LuNi$_4$Ga$_2$Al (space group R-3m) by DFT (PBEsol) => density 8.845 g/cm³, mean distance to the nearest neighbour 2.425 Å, lattice constant a 4.039 Å, lattice constant c 22.97 Å, mean distance from the Lu site to its 14 nearest neighbours 2.950 Å